| compound | symmetry | system | theory | remark | result |
|---|---|---|---|---|---|
| Ca2FeO4 | Cmce | - | r2SCAN+U | - | calculated energy gap 0.00 eV |
| α-CoSO$_{4}$ | - | - | r2SCAN meta-GGA | - | calculated energy gap 1.76 eV |
| Hf2TiO6 | Pbcn | gap: G0W0 | derived from HSE06, and from the Bethe-Salpeter equation (on r2SCAN's bands, from G0W0's gap), with any spin-orbit correction | - | lowest bright exciton energy (incl. any SOC shift) 4.71 eV |
| RaMgCrF$_{7}$ | P2$_{1}$/c | (10$\bar{1}$) surface plane, treated as non-magnetic | r2SCAN+U | perhaps lowered by a distortion | E$_{surf}$ 0.61 J m⁻² |
| Ga$_{2}$SbSe$_{4}$ | P4/nnc | - | phonons at Γ and the response to a field (r2SCAN+rVV10) | - | ε$_{static}$ as supplied to AMSET 21.1; effective polar phonon energy 22 meV |
| Y2MgS3 | P-3m1 | (10-12) surface | r2SCAN meta-GGA | - | E$_{surf}$ 0.65 J m⁻² |
| Ba$_{3}$W$_{2}$O$_{9}$ | R$\bar{3}$c | - | HSE06 hybrid DFT | - | formation energy from the elements -2.70 eV per atom |
| Nd$_{2}$(CN$_{2}$)NCl | Cmmm | gap: HSE06, wavelength: 589, thickness: 500 | r2SCAN+rVV10 with independent particles and HSE06's gap, at long wavelengths | - | long-wavelength refractive index (IPA) 2.19; IPA birefringence Δn(0) in the static limit 0.101 |
| inverse spinel NiFe$_{2}$O$_{4}$ | Imma | gap: own, wavelength: 450, period: 100, width: 30, height: 150 | Meep, on r2SCAN+U | - | extinction ratio of the wire-grid polariser at a wavelength of 450 nm 3.9 dB; transmittance of the wire-grid polariser at a wavelength of 450 nm 92 % |
| HfNiBe4 | P-6m2 | - | r2SCAN meta-GGA | - | average volume per atom 10.7 A^3/atom |
| BaAg$_{2}$F$_{4}$ | I4$_{1}$/a | (001) surface plane | r2SCAN meta-GGA | - | E$_{surf}$ 0.41 J m⁻² |
| Ca2SiSe4 | Pnma | temperature: 300, mass of: Se, mass: 16.0 | Boltzmann equation in r2SCAN, with Se's mass set to 16 | - | directionally averaged κ$_{L}$ at 300 K from the r2SCAN phonon BTE with one element's mass altered 3.69 W/(m K); largest principal value of the r2SCAN BTE lattice thermal conductivity tensor at 300 K with the mass of one element artificially altered 4.69 W/(m K); κ$_{lat}$ along the lowest-conductivity axis (T = 300 K, BTE, r²SCAN, mass of one atomic species changed) 2.51 W/(m K); ratio of maximum to minimum directional lattice thermal conductivity at 300 K from the Boltzmann transport equation with r2SCAN and an altered atomic mass for one element 1.87; isotopically pure average lattice thermal conductivity at 300 K (r2SCAN, BTE, one element's mass changed) 3.74 W/(m K); mean relative phonon linewidth at 300 K (BTE, r2SCAN, one element's mass changed) 1.95 % |
| chalcopyrite ZnSnP2 | I-42d | - | r2SCAN with independent particles and HSE06's gap, at long wavelengths | - | IPA birefringence Δn(0) in the static limit 0.023; long-wavelength refractive index (IPA) 3.14 |
| ordered AgAlTe$_{1.5}$Se$_{0.5}$ | C2 | - | HSEsol | - | magnetization M 0.00 μB/atom |
| HfCoGa$_{5}$ | P4/mmm | - | r2SCAN meta-GGA | - | formation energy from the elements -0.34 eV per atom |
| TlFe$_{2}$Cl$_{6}$ | C2/c | - | r2SCAN meta-GGA | - | D$_{calc}$ 3.13 g/cc; formation energy with respect to competing phases 46 meV/atom; atomisation energy per atom 3.25 eV per atom |
| Ca$_{2}$ZrN$_{2}$ | P$\bar{3}$m1 | - | GGA-PBEsol | - | ω$_{ln}$ 34.1 meV; λ⟨ω²⟩ 384 meV² |
| CsW(PO$_{4}$)$_{2}$ | C2/m | - | HSE06, on the structure from r2SCAN | - | HSE06 electronic dielectric constant 2.92 |
| DyYO$_{3}$ | C2 | - | DD-r2SCANH | 4f levels left out | energy by which the lowest direct gap exceeds the band gap with the DD-r2SCANH functional 0.04 eV |
| Li$_{2}$ZnGeO$_{4}$ | Pc | - | r2SCAN+rVV10 | - | formation energy from the elements -2.08 eV per atom |
| PbS2 | Fd-3m | (210) surface | r2SCAN meta-GGA | perhaps lowered by a distortion | E$_{surf}$ 0.06 J m⁻² |
| Ba$_{3}$Ga$_{2}$As$_{4}$ | Pnma | start: r²SCAN | G0W0@r2SCAN | - | smallest direct energy gap from single-shot GW with r²SCAN orbitals and eigenvalues 1.45 eV; smallest vertical gap minus band gap by single-shot GW on r2SCAN orbitals 0.09 eV |
| CaBi3O6 | R-3 | (10-11) surface | r2SCAN meta-GGA | perhaps lowered by a distortion | E$_{surf}$ 0.29 J m⁻² |
| CuCdAlTe$_{3}$ | Cm | - | Boltzmann equation in r2SCAN | - | r2SCAN BTE coherent share of κ$_{lat}$ at 300 K 1.00 %; ratio of κ$_{L}$ in the most conductive direction to that in the least conductive at 300 K (Boltzmann transport, r²SCAN) 1.28; lattice thermal conductivity along the least conductive direction at 300 K (BTE, r2SCAN) 4.89 W/(m K); average phonon linewidth-to-frequency ratio at 300 K from the Boltzmann transport equation with r2SCAN 1.50 %; orientation-averaged phonon thermal conductivity at 300 K from r²SCAN Boltzmann transport calculations 5.42 W/(m K) |
| Y$_{2}$CrO$_{6}$ | I$\bar{4}$2m | - | r2SCAN+U | - | formation energy from the elements -2.98 eV per atom |
| Ti$_{3}$Pt$_{2}$Zn | Pmma | - | r2SCAN meta-GGA | - | magnetization M 0.00 μB/atom |
| SrDy2O4 | Pnma | - | r2SCAN, of the electrons alone, at long wavelengths | - | birefringence 0.051; RI 1.975 |
| AcGaO3 | Pm-3m | - | r2SCAN meta-GGA | - | formation energy from the elements -2.96 eV per atom |
| Cr$_{2}$GeO$_{6}$ | P4$_{2}$/mnm | - | r2SCAN+U | - | magnetization M 0.44 μB/atom |
| KYTe2 | R-3m | (10-11) surface | r2SCAN meta-GGA | - | E$_{surf}$ 0.44 J m⁻² |
| K$_{2}$Pd$_{3}$Se$_{4}$ | Fddd | - | HSE06 hybrid DFT | - | calculated smallest direct gap 1.62 eV |
| Sc$_{4}$Ni$_{4}$Ge$_{7}$ | I4/mmm | - | r2SCAN meta-GGA | - | average volume per atom 15.3 A^3/atom |